We ran r²SCAN on Ba$_2$GeO$_4$ [Ama2] (in the Sr$_2$GeO$_4$ lattice) (remark: doubtful: the result may have an error that comes from the set-up or the analysis) and found that its average first-shell bond length around the Ba site is 2.544 Å.
We ran r2SCAN+rVV10 on H2Ba2SOI2 [Cm] and found that its average first-shell bond length around the Ba site is 2.821 Å.